Simulation summary

Calculations on oxygen replacing carbon in 4H-SiC (space group P63mc, hexagonal) (4H polytype, hexagonal (h) C site, charge +1, 1 unpaired electron, no free-carrier scattering, 1e20 defects/cm³, 300 K, relaxation-time approximation) with PBEsol (partly with r²SCAN force constants) + T-matrix and Boltzmann transport (remark: the same calculation in r2SCAN missed its lab check on dopants that give free carriers; the defect's scattering is probably a little low; leaves out scattering by the defect's spin or reorientation; from a small supercell, whose images affect the defect strongly) yield an upper cutoff frequency for 50% of the cumulative phonon thermal conductivity of 2.6 THz and a phonon mean free path Λ corresponding to a normalized cumulative thermal conductivity of 50% of 1300 nm.